When interstitial Ti in In4AsP3 (P-43m) (an ordered alloy) is calculated with r2SCAN+rVV10 (remark: the spin is unsure; a lower state may be missing), the local moment on the Ti atom (charge +1, in its PAW sphere) is 1.89 μB.
We ran r2SCAN+rVV10 on interstitial Ti in trigonal Te (P3121) (remark: the spin is unsure; a lower state may be missing; this charge state isn't settled) and found that its local moment on the Ti atom (charge +3, in its PAW sphere) is 0.64 μB and its local moment on the Ti atom (charge +1, in its PAW sphere) is 0.67 μB.
When interstitial Ti in B4C (Cm) is calculated with r2SCAN (remark: the spin is unsure; a lower state may be missing), the local moment on the Ti atom (charge +3, in its PAW sphere) is 0.65 μB, the local moment on the Ti atom (charge +1, in its PAW sphere) is 0.54 μB and the local moment on the Ti atom (charge -1, in its PAW sphere) is 0.52 μB.
We ran r2SCAN on a titanium atom occupying a niobium lattice site (Ti_Nb) in ferroelectric LiNbO3 (No. 161) (remark: this charge state isn't settled) and found that its local moment on the Ti atom (charge +2, in its PAW sphere) is -0.02 μB.